Simulation summary

Formula	Space group	Case	Theory	Remark	Result
wurtzite GaN	P63mc	P on N's site, charge +1, spin 1/2, about C1 symmetry, nucleus: Ga with 4 N at 1.92 to 1.97 Å, 4.98 Å from the atom with the most spin	HSE06	-	⁶⁹Ga quadrupole coupling constant 11.5 MHz; EFG asymmetry (V_xx − V_yy)/V_zz 0.65; site spin magnetisation (Voronoi-cell integration) 0.004 electrons; N_s↑ − N_s↓ in the atom's PAW sphere -0.001 electrons; p-projected spin magnetization within the atom's PAW sphere 0.004 electrons; atomic d spin population ρ_d (PAW sphere) 0.004 electrons
V_OH defect (one H inside an O vacancy) in a-In-Ga-Zn-O with In:Ga:Zn = 2:1:1	-	in the -1 charge state, where hydrogen bonds to zinc at 1.73 Å and indium at 1.95 and 2.28 Å and sits 2.87 Å from the nearest oxygen	r2SCAN	a learned potential made the glass; this method's wavenumbers just missed their lab check	frequency of the highest harmonic H mode 1338 cm⁻¹; net atomic charge of H from Bader analysis -0.49 e
SiH(NMe2)3 adsorbed on hydroxylated monoclinic HfO2(-111), with 2.3 terminal OH and 2.3 bridging OH per nm²	-	adsorbed as the whole molecule, 0.76 per square nanometre	RPBE-D3//r2SCAN+rVV10	not checked against measurements	binding energy to the surface (negative if bound) -1.15 eV
Ni(CH2CHCH2)Cp adsorbed on Ni/Si-terminated NiSi(111)	-	-	rev-vdW-DF2	this method missed its lab check	formation energy (against Ni(CH2CHCH2)Cp(g)) -1.93 eV; reaction energy of formation from solid nickel, gaseous CH4 and gaseous H2 7.88 eV
bare Mo(110)	-	Mo(C6H6)2 adsorbed, 1.12 nm² cell	r2SCAN+rVV10	a structure isn't fully relaxed; crowded by its periodic images; the adsorbed molecule has a nearly broken bond	adsorption energy of the intact molecule, negative when bound -4.48 eV
amorphous indium zinc oxide with an atomic In:Zn ratio of 1:1	-	In atom (bonded to 6 O; 3.83 Å from the defect) at interstitial H (charge -1; as H on metal; nearest metals Zn at 1.6 Å, In at 1.9 Å, Zn at 2.4 Å, Zn at 2.7 Å and In at 2.8 Å)	LAK on r2SCAN geometries	such values missed their lab check, which had only other elements; a learned potential made the glass; usually not the lowest form at this charge	¹¹⁵In NMR quadrupolar coupling parameter C_Q -239 MHz
Ru(EtCp)2 adsorbed on Ge(100)-(2×1), with one Cl on each dimer atom	-	adsorbed as the whole molecule, 0.78 per square nanometre	RPBE-D3//r2SCAN+rVV10	not checked against measurements; the gap nearly closes, so it's sensitive to the cell and method	binding energy to the surface (negative if bound) -0.65 eV
Yb-doped wurtzite AlN with Yb on 16.7% of cation sites	-	stress-free, Al40Yb8N48 SQS supercell, one configuration, monodomain	r2SCAN+rVV10	-	clamped-ion piezoelectric constant e33 -0.47 C/m2; internal-strain contribution to the piezoelectric constant e33 2.34 C/m2; clamped-ion elastic modulus C33 414 GPa
CaRu2Ge2	I4/mmm, no. 139	geometry optimized at the r²SCAN level	r2SCAN+SOC	-	average Fermi velocity 4.20 ×10⁵ m/s
gas-phase dissociative ionization e⁻ + TiCp(OMe) → Ti(OMe) + Cp⁺ + 2 e⁻	-	-	B2GP-PLYP-D3(BJ)//ωB97X-D3(BJ)	not checked against measurements; a ground state's spin is unsure	0 K thermochemical limit for the reaction 12.92 eV
β-Si3N4(0001) functionalized with NH2 at 6.0/nm² and NH at 6.0/nm²	-	band of the rock of NH2 bonded to Si (the lower in wavenumber of 2 such; 2 modes per cell) at the reacting site after the step N-H* + MoF6 → N-MoF5* + HF, 1.5 nm² per periodic cell	PBEsol	such values missed their lab check in r2SCAN+rVV10; the product may have lower forms; less sure, as it couples to atoms that were held	intensity-weighted band centre (harmonic) 799 cm⁻¹
a-In–Ga–Zn–O with cation ratio In:Ga:Zn = 4:1:1	-	Zn atom (bonded to 5 O; 3.63 Å from the defect) at an O vacancy holding one H (charge -1; as H on metal; the missing O was bonded to 3 In and 1 Zn; nearest metals Ga at 1.7 Å, In at 1.7 Å, In at 2.5 Å, In at 2.9 Å and Zn at 3.2 Å)	HSE06 on r2SCAN geometries	such values missed their lab check; a learned potential made the glass; metals trap two of the electrons, and in HSE06 such forms are almost never as stable as charge +1; the sign means little, as η is near 1	⁶⁷Zn quadrupolar coupling constant C_Q -17.2 MHz
splitting of adsorbed BHN(C(CH3)(NCH3))(CH3) into surface-bound BH and N,N'-dimethylacetamidinate fragments on the (0001) face of ruthenium	-	Me-amd: N,N'-dimethylacetamidinate	rev-vdW-DF2	this method missed its lab check	activation energy from the adsorbed reactant 1.11 eV
SrPdSn3	I4mm, no. 107	geometry optimized at the r²SCAN level	r2SCAN+SOC + Boltzmann transport with a constant relaxation time	the same calculation in r2SCAN missed its lab check on Hall coefficients for a constant mean free path; a component's sign depends on the scattering that is assumed	295 K ordinary Hall coeff. (low field, B along a, − for electrons, + for holes) 3.08 ×10⁻¹⁰ m³/C; low-field ordinary Hall coefficient R_H at 295 K for B ∥ c 4.97 ×10⁻¹⁰ m³/C; 295 K ordinary Hall coeff. (low field, avg. over directions, − for electrons, + for holes) 3.71 ×10⁻¹⁰ m³/C
the aqueous equilibrium [Zn(C3H4N2)(H2O)5]²⁺ ⇌ [Zn(C3H4N2)(OH)(H2O)3]⁺ + H2O + H⁺	-	ligand, in any protonation state: imidazole	r2SCAN-D4/SMD//B3LYP-D4 with no outer waters and a literature proton hydration energy	the same calculation in ωB97M-V/SMD missed its lab check; the method's mean absolute error on like measurements is 4.0 log units	pK_a at 25 °C 7.7
interstitial H in amorphous Ga2O3	-	180-atom sample no. 2	DD-PBE0 + transition-state theory with r2SCAN prefactors	a learned potential made the glass; the activation energy is too high, to judge by measurements	E_a(D) of the defect (q = +1, 100–400 °C) 1.24 eV; log₁₀(D₀ / cm² s⁻¹) for charge state +1, 100–400 °C -1.2